First-principles data

Experiment gives CuO (C2/c) a thermal conductivity of 17.7 W/(m K) (ceramic, 310.9 K). CuO (P42/mmc) (temperature: 300) was studied in Boltzmann equation in r²SCAN+U (remark: without scattering by spins), where its mean lattice thermal conductivity in r2SCAN+U at 300 K equals 56.9 W/(m K), its lattice thermal conductivity in its worst direction at 300 K by the Boltzmann equation in r2SCAN+U equals 32.54 W/(m K) and its ratio of the best direction's lattice thermal conductivity to the worst's at 300 K by the Boltzmann equation in r2SCAN+U equals 2.12.
NiPdO2 (I4122) (temperature: 300) was studied in Boltzmann equation in r²SCAN+U (remark: without scattering by spins), where its mean lattice thermal conductivity in r2SCAN+U at 300 K equals 27.7 W/(m K), its lattice thermal conductivity in its worst direction at 300 K by the Boltzmann equation in r2SCAN+U equals 26.79 W/(m K) and its ratio of the best direction's lattice thermal conductivity to the worst's at 300 K by the Boltzmann equation in r2SCAN+U equals 1.05.
Within Boltzmann equation in r²SCAN+U, B8 Mg1 Ni1 O14 (Amm2) (temperature: 300) (remark: without scattering by spins) is found to have a mean lattice thermal conductivity in r2SCAN+U at 300 K of 30.2 W/(m K), a lattice thermal conductivity in its worst direction at 300 K by the Boltzmann equation in r2SCAN+U of 28.09 W/(m K) and a ratio of the best direction's lattice thermal conductivity to the worst's at 300 K by the Boltzmann equation in r2SCAN+U of 1.18.
V2SiO4 (Fd-3m) (temperature: 300) was studied in Boltzmann equation in r²SCAN+U (remark: without scattering by spins), where its mean lattice thermal conductivity in r2SCAN+U at 300 K equals 35.9 W/(m K), its lattice thermal conductivity in its worst direction at 300 K by the Boltzmann equation in r2SCAN+U equals 35.87 W/(m K) and its ratio of the best direction's lattice thermal conductivity to the worst's at 300 K by the Boltzmann equation in r2SCAN+U equals 1.00.
Within Boltzmann equation in r²SCAN+U, SrPbCu4O4 (P-1) (temperature: 300) is found to have a mean lattice thermal conductivity in r2SCAN+U at 300 K of 0.85 W/(m K), a lattice thermal conductivity in its worst direction at 300 K by the Boltzmann equation in r2SCAN+U of 0.77 W/(m K), a ratio of the best direction's lattice thermal conductivity to the worst's at 300 K by the Boltzmann equation in r2SCAN+U of 1.24, a mean width of the phonons, as a share of their frequency, at 300 K by the Boltzmann equation in r2SCAN+U of 5.22 % and a share of the lattice thermal conductivity that is tunnelling between modes at 300 K by the Boltzmann equation in r2SCAN+U of 44.55 %.
Mg2NiO3 (P63/mmc) (temperature: 300) was studied in Boltzmann equation in r²SCAN+U (remark: without scattering by spins), where its mean lattice thermal conductivity in r2SCAN+U at 300 K equals 16.82 W/(m K), its lattice thermal conductivity in its worst direction at 300 K by the Boltzmann equation in r2SCAN+U equals 11.38 W/(m K) and its ratio of the best direction's lattice thermal conductivity to the worst's at 300 K by the Boltzmann equation in r2SCAN+U equals 1.72.
Cu3GeTa3O11 (R-3c) (temperature: 300) was studied in Boltzmann equation in r²SCAN+U, where its mean lattice thermal conductivity in r2SCAN+U at 300 K equals 2.63 W/(m K), its lattice thermal conductivity in its worst direction at 300 K by the Boltzmann equation in r2SCAN+U equals 2.51 W/(m K), its ratio of the best direction's lattice thermal conductivity to the worst's at 300 K by the Boltzmann equation in r2SCAN+U equals 1.14, its mean width of the phonons, as a share of their frequency, in r2SCAN+U at 300 K equals 3.6 % and its share of the lattice thermal conductivity that is tunnelling between modes at 300 K by the Boltzmann equation in r2SCAN+U equals 22.34 %.
Within Boltzmann equation in r²SCAN+U, dicesium tetramolybdate (Cs2Mo4O13) (R3) (temperature: 300) is found to have a mean lattice thermal conductivity in r2SCAN+U at 300 K of 1.36 W/(m K), a lattice thermal conductivity in its worst direction at 300 K by the Boltzmann equation in r2SCAN+U of 0.53 W/(m K), a ratio of the best direction's lattice thermal conductivity to the worst's at 300 K by the Boltzmann equation in r2SCAN+U of 3.32, a mean width of the phonons, as a share of their frequency, at 300 K by the Boltzmann equation in r2SCAN+U of 2.60 % and a share of the lattice thermal conductivity that is tunnelling between modes at 300 K by the Boltzmann equation in r2SCAN+U of 19.00 %.
Within Boltzmann equation in r²SCAN+U, B2 Mn1 Ni1 O6 (R-3) (temperature: 300) (remark: without scattering by spins) is found to have a mean lattice thermal conductivity in r2SCAN+U at 300 K of 23.9 W/(m K), a lattice thermal conductivity in its worst direction at 300 K by the Boltzmann equation in r2SCAN+U of 18.73 W/(m K) and a ratio of the best direction's lattice thermal conductivity to the worst's at 300 K by the Boltzmann equation in r2SCAN+U of 1.42.
Na2 Ni1 O4 Pb1 (P4_122) (temperature: 300) was studied in Boltzmann equation in r²SCAN+U (remark: without scattering by spins), where its mean lattice thermal conductivity in r2SCAN+U at 300 K equals 4.62 W/(m K), its lattice thermal conductivity in its worst direction at 300 K by the Boltzmann equation in r2SCAN+U equals 4.14 W/(m K) and its ratio of the best direction's lattice thermal conductivity to the worst's at 300 K by the Boltzmann equation in r2SCAN+U equals 1.35.
Within Boltzmann equation in r²SCAN+U, Cr1 Li1 Ni1 O8 P2 (Pmma) (temperature: 300) (remark: without scattering by spins) is found to have a mean lattice thermal conductivity in r2SCAN+U at 300 K of 5.80 W/(m K), a lattice thermal conductivity in its worst direction at 300 K by the Boltzmann equation in r2SCAN+U of 5.11 W/(m K) and a ratio of the best direction's lattice thermal conductivity to the worst's at 300 K by the Boltzmann equation in r2SCAN+U of 1.28.
B1 Cu3 K4 O5 (P2_1/m) (temperature: 300) was studied in Boltzmann equation in r²SCAN+U, where its mean lattice thermal conductivity in r2SCAN+U at 300 K equals 0.88 W/(m K), its lattice thermal conductivity in its worst direction at 300 K by the Boltzmann equation in r2SCAN+U equals 0.78 W/(m K), its ratio of the best direction's lattice thermal conductivity to the worst's at 300 K by the Boltzmann equation in r2SCAN+U equals 1.22, its mean width of the phonons, as a share of their frequency, at 300 K by the Boltzmann equation in r2SCAN+U equals 6.11 % and its share of the lattice thermal conductivity that is tunnelling between modes at 300 K by the Boltzmann equation in r2SCAN+U equals 33.93 %.